Computed values

| Compound | System | Theory | Result |
|---|---|---|---|
| P21/c monoclinic phase of HfO2 with Ce dopants occupying 6.25% of cation sites | epitaxially strained to the (111) plane of the polar phase at +3% biaxial strain, in its own lowest-energy orientation, single Hf30Ce2O64 SQS | r²SCAN+rVV10 | average Bader charge of Ce 2.41 e; average Bader charge of Hf 2.72 e; average Bader charge of O -1.35 e |
| polar orthorhombic (Pca21) Hf0.5Zr0.5O2 with Ce on 6.25% of the cation sites | epitaxially strained to the (001) plane of the polar phase at -3% biaxial strain, in its own lowest-energy orientation, single Hf15Zr15Ce2O64 SQS | r²SCAN+rVV10 | average Bader charge of Ce 2.41 e; average Bader charge of Hf 2.73 e; average Bader charge of Zr 2.69 e; average Bader charge of O -1.34 e |